First-principles data

We ran PBE0-D3(BJ)//ωB97X-D3(BJ) on the gas-phase dissociation OsI2 → OsI + I (remark: not checked against measurements; includes a large, rough spin-orbit shift) and found that its BDE at 0 K is 3.06 eV.
When the gas-phase dissociation AsH2(OtBu) → AsH2 + OtBu is calculated with ωB97M-V//ωB97X-D3(BJ) (remark: not checked against measurements), the BDE at 0 K is 2.77 eV.
We ran ωB97M-V//ωB97X-D3(BJ) on cleavage of the SnH–Cl bond in gas-phase SnHCl (remark: not checked against measurements) and found that its BDE at 0 K is 3.84 eV.
When the gas-phase dissociation NHSiMe3 → (CH3)2SiNH + CH3 (parent molecule: trimethylsilylaminyl radical) is calculated with PBE0-D3(BJ)//ωB97X-D3(BJ) (remark: not checked against measurements), the BDE at 0 K is 1.87 eV.
When the gas-phase dissociation tBuCHO → (CH3)2CCHO + CH3 (parent molecule: 2,2-dimethylpropanal) is calculated with PBE0-D3(BJ)//ωB97X-D3(BJ) (remark: not checked against measurements), the BDE at 0 K is 2.96 eV.
When cleavage of the GeFCl–F bond in gas-phase GeF2Cl is calculated with B2GP-PLYP-D3(BJ)//ωB97X-D3(BJ) (remark: not checked against measurements), the BDE at 0 K is 3.03 eV.
We ran PBE0-D3(BJ)//ωB97X-D3(BJ) on the gas-phase diatomic FeI dissociating to Fe + I (remark: not checked against measurements; includes a large, rough spin-orbit shift; a ground state's spin is unsure) and found that its BDE at 0 K is 2.42 eV.
When cleavage of the SiI3–F bond in gas-phase SiFI3 is calculated with PBE0-D3(BJ)//ωB97X-D3(BJ) (remark: not checked against measurements), the BDE at 0 K is 5.87 eV.
When the gas-phase dissociation GeF4(NMe3) → GeF3(NMe3) + F is calculated with B2GP-PLYP-D3(BJ)//ωB97X-D3(BJ) (remark: not checked against measurements), the BDE at 0 K is 5.30 eV.
We ran B2GP-PLYP-D3(BJ)//ωB97X-D3(BJ) on cleavage of the CFI2–H bond in gas-phase CHFI2 (remark: not checked against measurements) and found that its BDE at 0 K is 3.92 eV.
When the gas-phase dissociation c-C4H3F5 → C4H3F4 (SMILES F[C]1CC(F)C1(F)F) + F (parent molecule: 1,1,2,2,3-pentafluorocyclobutane) is calculated with ωB97M-V//ωB97X-D3(BJ) (remark: not checked against measurements), the BDE at 0 K is 5.10 eV.
When the gas-phase dissociation TaCl4(NHMe) → TaCl4 + NHMe is calculated with r2SCAN-D4//ωB97X-D3(BJ) (remark: not checked against measurements), the BDE at 0 K is 3.36 eV.
We ran B2GP-PLYP-D3(BJ)//ωB97X-D3(BJ) on the gas-phase dissociation AgCl(CNMe) → AgCl + CNMe (CNMe: methyl isocyanide) (remark: not checked against measurements) and found that its BDE at 0 K is 1.75 eV.
When the gas-phase dissociation Zn(dmae)2 → Zn(dmae) + dmae (dmae: 2-dimethylaminoethoxo) is calculated with ωB97M-V//ωB97X-D3(BJ) (remark: not checked against measurements), the BDE at 0 K is 4.26 eV.
We ran ωB97M-V//ωB97X-D3(BJ) on cleavage of the TeF4–F bond in gas-phase TeF5 (remark: not checked against measurements) and found that its BDE at 0 K is 1.67 eV.
We ran ωB97M-V//ωB97X-D3(BJ) on the removal of NH3 from gaseous SnF4(NH3) to leave SnF4 (remark: not checked against measurements) and found that its BDE at 0 K is 1.18 eV.
We ran r2SCAN-D4//ωB97X-D3(BJ) on cleavage of the SiHF2–F bond in gas-phase SiHF3 (remark: not checked against measurements) and found that its BDE at 0 K is 6.83 eV.
When cleavage of the ReOF2–O bond in gas-phase ReO2F2 is calculated with r2SCAN-D4//ωB97X-D3(BJ) (remark: not checked against measurements), the BDE at 0 K is 6.07 eV.
When the gas-phase dissociation GaH3(PMe3) → GaH2(PMe3) + H is calculated with ωB97M-V//ωB97X-D3(BJ) (remark: not checked against measurements), the BDE at 0 K is 3.46 eV.
We ran CCSD(T)//ωB97X-D3(BJ) on the gas-phase diatomic BeBr dissociating to Be + Br (remark: not checked against measurements) and found that its BDE at 0 K is 3.06 eV.
We ran B2GP-PLYP-D3(BJ)//ωB97X-D3(BJ) on the gas-phase dissociation RhMeCl2 → RhCl2 + CH3 (remark: not checked against measurements; a ground state's spin is unsure) and found that its BDE at 0 K is 2.02 eV.
We ran ωB97M-V//ωB97X-D3(BJ) on the gas-phase dissociation Bi(OtBu)3 → Bi(OtBu)2 + OtBu (remark: not checked against measurements) and found that its BDE at 0 K is 2.84 eV.
When cleavage of the MoOCl–H bond in gas-phase Mo(O)HCl is calculated with ωB97M-V//ωB97X-D3(BJ) (remark: not checked against measurements), the BDE at 0 K is 2.94 eV.
When the removal of OH from gaseous GeF(OH) to leave GeF is calculated with CCSD(T)//ωB97X-D3(BJ) (remark: not checked against measurements), the BDE at 0 K is 4.66 eV.